Task: estimate the B2GP-PLYP-D3(BJ)//ωB97X-D3(BJ) result for gaseous TeH(NHMe) (name: hydrido(methylamido)tellurium) (remark: not checked against measurements).
Answer: vertical ionization energy 8.44 eV, adiabatic ionization energy 7.71 eV, adiabatic electron affinity (the anion is in loosely held pieces) 0.45 eV and anion vertical detachment energy (the anion is in loosely held pieces) 2.30 eV

Q: What does ωB97M-V//ωB97X-D3(BJ) give for gaseous BH2(OEt) (name: ethoxyborane) (remark: not checked against measurements)?
A: The vertical ionization energy is 11.14 eV and the adiabatic ionization energy is 10.10 eV.

Q: What does ωB97M-V//ωB97X-D3(BJ) give for gaseous AuI2 (name: gold diiodide) (remark: not checked against measurements)?
A: The vertical ionization energy is 8.67 eV.

Task: estimate the r²SCAN-D4//ωB97X-D3(BJ) result for gaseous AsF2Cl (name: chlorodifluoroarsine) (remark: this method's mean absolute error is over its lab check's limit).
Answer: vertical ionization energy 11.57 eV

Task: estimate the B2GP-PLYP-D3(BJ)//ωB97X-D3(BJ) result for gaseous HfOBr (name: bromooxohafnium) (remark: not checked against measurements).
Answer: vertical ionization energy 7.65 eV, adiabatic ionization energy 7.57 eV, vertical electron affinity 1.84 eV, adiabatic electron affinity 1.93 eV and anion vertical detachment energy 2.00 eV

Task: estimate the r²SCAN-D4//ωB97X-D3(BJ) result for gaseous InCl2(NMe2) (name: dichloro(dimethylamido)indium) (remark: not checked against measurements).
Answer: vertical ionization energy 8.29 eV, adiabatic ionization energy 7.80 eV, vertical electron affinity 0.51 eV, adiabatic electron affinity 1.98 eV and anion vertical detachment energy 2.60 eV

Task: estimate the r²SCAN-D4//ωB97X-D3(BJ) result for gaseous Zr(SH)3 (name: tris(sulfanyl)zirconium) (remark: not checked against measurements).
Answer: vertical ionization energy 7.30 eV, adiabatic ionization energy 6.93 eV, vertical electron affinity 1.01 eV, adiabatic electron affinity (the anion is rearranged) 3.26 eV and anion vertical detachment energy (the anion is rearranged) 4.50 eV

Q: What does ωB97M-V//ωB97X-D3(BJ) give for gaseous Ca(O2CH)2 (name: bis(formato)calcium) (remark: not checked against measurements)?
A: The vertical ionization energy is 11.07 eV, the adiabatic ionization energy (the cation is rearranged) is 9.88 eV, the adiabatic electron affinity is 0.14 eV and the anion vertical detachment energy is 0.52 eV.

Task: estimate the ωB97M-V//ωB97X-D3(BJ) result for gaseous MoCl2(PMe3)2 (name: dichlorobis(trimethylphosphine)molybdenum) (remark: not checked against measurements; a ground state's spin is unsure).
Answer: vertical ionization energy 6.73 eV, adiabatic ionization energy 6.02 eV, vertical electron affinity 0.34 eV, adiabatic electron affinity 0.58 eV and anion vertical detachment energy 1.11 eV

Q: What does B2GP-PLYP-D3(BJ)//ωB97X-D3(BJ) give for gaseous IF2 (name: iodine difluoride) (remark: not checked against measurements)?
A: The vertical ionization energy is 11.03 eV, the adiabatic ionization energy is 9.91 eV, the vertical electron affinity is 3.41 eV, the adiabatic electron affinity is 4.02 eV and the anion vertical detachment energy is 4.12 eV.

Q: What does PBE0-D3(BJ)//ωB97X-D3(BJ) give for gaseous Ta(NtBu)Br (name: bromo(tert-butylimido)tantalum) (remark: not checked against measurements; a ground state's spin is unsure)?
A: The vertical ionization energy is 6.98 eV, the adiabatic ionization energy is 6.75 eV, the vertical electron affinity is 1.31 eV and the adiabatic electron affinity is 1.62 eV.

Task: estimate the ωB97M-V//ωB97X-D3(BJ) result for gaseous Hf(SiH3)4 (name: tetrakis(silyl)hafnium) (remark: not checked against measurements).
Answer: vertical ionization energy 9.03 eV, adiabatic ionization energy (the cation is rearranged) 6.87 eV, vertical electron affinity 2.02 eV, adiabatic electron affinity 2.30 eV and anion vertical detachment energy 2.49 eV

Q: What does CCSD(T)//ωB97X-D3(BJ) give for gaseous BOCl2 (name: dichlorooxoboron) (remark: not checked against measurements; not a one-electron transition, so may not be a spectrum's first strong band)?
A: The vertical ionization energy is 12.33 eV.

Task: estimate the B2GP-PLYP-D3(BJ)//ωB97X-D3(BJ) result for gaseous AsS (name: arsenic monosulfide) (remark: not checked against measurements).
Answer: vertical ionization energy 7.79 eV, adiabatic ionization energy 7.80 eV, vertical electron affinity 1.38 eV and adiabatic electron affinity 1.58 eV

Task: estimate the B2GP-PLYP-D3(BJ)//ωB97X-D3(BJ) result for gaseous RhF(CO)3 (name: tricarbonylfluororhodium) (remark: not checked against measurements).
Answer: vertical ionization energy 9.48 eV, adiabatic ionization energy 9.34 eV, vertical electron affinity 0.90 eV, adiabatic electron affinity 1.45 eV and anion vertical detachment energy 2.16 eV

Task: estimate the B2GP-PLYP-D3(BJ)//ωB97X-D3(BJ) result for gaseous TaO(NH2)3 (name: triamidooxotantalum) (remark: not checked against measurements; spin-contaminated).
Answer: vertical ionization energy 9.00 eV

Q: What does PBE0-D3(BJ)//ωB97X-D3(BJ) give for gaseous In(CF3)2 (name: bis(trifluoromethyl)indium) (remark: not checked against measurements)?
A: The vertical ionization energy is 8.65 eV, the adiabatic ionization energy is 7.53 eV, the vertical electron affinity is 2.17 eV, the adiabatic electron affinity is 2.76 eV and the anion vertical detachment energy is 3.27 eV.

Task: estimate the PBE0-D3(BJ)//ωB97X-D3(BJ) result for gaseous SnClBr2 (name: dibromochlorotin) (remark: not checked against measurements).
Answer: vertical ionization energy 9.19 eV, adiabatic ionization energy 8.39 eV, vertical electron affinity 3.22 eV, adiabatic electron affinity 3.94 eV and anion vertical detachment energy 4.31 eV

Task: estimate the ωB97M-V//ωB97X-D3(BJ) result for gaseous TaF3(OH) (name: trifluoro(hydroxo)tantalum) (remark: not checked against measurements).
Answer: vertical ionization energy 8.50 eV, adiabatic ionization energy 7.00 eV, vertical electron affinity 0.78 eV, adiabatic electron affinity 1.56 eV and anion vertical detachment energy 2.25 eV

Q: What does ωB97M-V//ωB97X-D3(BJ) give for gaseous TaFCl4 (name: tetrachlorofluorotantalum) (remark: not checked against measurements)?
A: The vertical ionization energy is 11.54 eV, the adiabatic ionization energy is 10.49 eV, the vertical electron affinity is 1.99 eV, the adiabatic electron affinity is 2.64 eV and the anion vertical detachment energy is 2.99 eV.

Q: What does ωB97M-V//ωB97X-D3(BJ) give for gaseous SeH(OiPr) (name: hydrido(isopropoxo)selenium) (remark: not checked against measurements)?
A: The vertical ionization energy is 9.02 eV and the adiabatic electron affinity is 0.60 eV.

Task: estimate the ωB97M-V//ωB97X-D3(BJ) result for gaseous TeHI (name: hydridoiodotellurium) (remark: not checked against measurements).
Answer: vertical ionization energy 8.53 eV, adiabatic ionization energy 8.53 eV and adiabatic electron affinity 1.97 eV

Task: estimate the CCSD(T)//ωB97X-D3(BJ) result for gaseous GeCl2(NH2)2 (name: diaminodichlorogermane) (remark: not checked against measurements).
Answer: vertical ionization energy 10.56 eV, adiabatic ionization energy 9.57 eV, adiabatic electron affinity 0.83 eV and anion vertical detachment energy 2.76 eV

Task: estimate the ωB97M-V//ωB97X-D3(BJ) result for gaseous LaHCl2 (name: dichlorohydridolanthanum) (remark: not checked against measurements).
Answer: vertical ionization energy 9.61 eV, adiabatic ionization energy 8.80 eV, vertical electron affinity 1.06 eV, adiabatic electron affinity 1.15 eV and anion vertical detachment energy 1.26 eV

Task: estimate the ωB97M-V//ωB97X-D3(BJ) result for gaseous Ir(MeCp)(CO) (name: carbonyl(methylcyclopentadienyl)iridium) (remark: not checked against measurements; a ground state's spin is unsure).
Answer: vertical ionization energy 6.96 eV, adiabatic ionization energy 6.69 eV, vertical electron affinity 1.20 eV and adiabatic electron affinity 1.48 eV

Q: What does CCSD(T)//ωB97X-D3(BJ) give for gaseous HfCp(OH) (name: (cyclopentadienyl)(hydroxo)hafnium) (remark: not checked against measurements)?
A: The vertical ionization energy is 6.33 eV, the adiabatic ionization energy is 6.11 eV, the vertical electron affinity is 0.35 eV, the adiabatic electron affinity is 0.38 eV and the anion vertical detachment energy is 0.38 eV.

Q: What does r²SCAN-D4//ωB97X-D3(BJ) give for gaseous In(hmds) (name: (bis(trimethylsilyl)amido)indium) (remark: not checked against measurements)?
A: The vertical ionization energy is 7.79 eV, the adiabatic ionization energy is 7.42 eV, the vertical electron affinity is 0.26 eV, the adiabatic electron affinity is 0.47 eV and the anion vertical detachment energy is 0.61 eV.

Task: estimate the r²SCAN-D4//ωB97X-D3(BJ) result for gaseous GeF4(NMe3) (name: tetrafluoro(trimethylamine)germanium) (remark: not checked against measurements).
Answer: vertical ionization energy 10.97 eV, adiabatic ionization energy (the cation is in loosely held pieces) 8.32 eV, adiabatic electron affinity 0.79 eV and anion vertical detachment energy 2.60 eV

Q: What does PBE0-D3(BJ)//ωB97X-D3(BJ) give for gaseous WCl5(AsH3) (name: (arsine)pentachlorotungsten) (remark: not checked against measurements)?
A: The vertical ionization energy is 8.23 eV, the adiabatic ionization energy is 8.02 eV, the vertical electron affinity is 2.98 eV, the adiabatic electron affinity is 3.24 eV and the anion vertical detachment energy is 3.50 eV.

Q: What does CCSD(T)//ωB97X-D3(BJ) give for gaseous ZrH (name: zirconium monohydride) (remark: not checked against measurements; a ground state's spin is unsure)?
A: The vertical ionization energy is 6.56 eV, the adiabatic ionization energy is 6.56 eV, the vertical electron affinity is 0.92 eV and the adiabatic electron affinity is 0.94 eV.

Q: What does B2GP-PLYP-D3(BJ)//ωB97X-D3(BJ) give for gaseous SnHF (name: fluorohydridotin) (remark: not checked against measurements)?
A: The vertical ionization energy is 9.51 eV, the adiabatic ionization energy is 9.36 eV, the vertical electron affinity is 1.00 eV, the adiabatic electron affinity is 1.10 eV and the anion vertical detachment energy is 1.15 eV.

Q: What does r²SCAN-D4//ωB97X-D3(BJ) give for gaseous InMe2(OAc) (name: (acetato)dimethylindium) (remark: not checked against measurements)?
A: The vertical ionization energy is 9.21 eV, the adiabatic ionization energy is 8.37 eV, the adiabatic electron affinity (the anion is rearranged) is 0.32 eV and the anion vertical detachment energy (the anion is rearranged) is 1.78 eV.